Simulation summary

Q: What does scalar-relativistic Hartree-Fock give for the Na–Re pair (neutral atoms, isolated) (lowest electronic state found, relative to the separate atoms) (remark: not checked against measurements)?
A: The interaction energy (0.25 Å apart) is 7868.8 eV, the interaction energy (0.3 Å apart) is 5013.1 eV, the interaction energy (0.35 Å apart) is 3339.3 eV, the interaction energy (0.4 Å apart) is 2319.8 eV, the interaction energy (0.45 Å apart) is 1660.5 eV and the interaction energy (0.5 Å apart) is 1207.9 eV.

Q: What does scalar-relativistic PBE0 give for the Se–Re pair (neutral atoms, isolated) (lowest electronic state found, relative to the separate atoms) (remark: not checked against measurements)?
A: The interaction energy (0.8 Å apart) is 516.8 eV and the interaction energy (0.9 Å apart) is 317.7 eV.